First-principles data

PBEsol predicts that tetragonal Ta2VW3 [P4/mmm] has an elastic stiffness c33 of 382.7 GPa, an elastic stiffness c44 of 56.98 GPa, a Poisson's ratio (Voigt–Reuss–Hill average) of 0.376, a polycrystalline longitudinal sound velocity of 4.583 km/s, a polycrystalline transverse sound velocity of 2.046 km/s and a Debye temperature from elastic constants of 274.1 K.